Calculated properties

Crystal; Symmetry; Case; Method; Result
PbTi2SiO6; No. 99; on the lattice of PbTi2GeO6; PBEsol; computed VBM–CBM gap 0.0 eV
hafnium titanium oxide (Hf3TiO8); No. 38; -; PBEsol; computed smallest direct gap 2.859 eV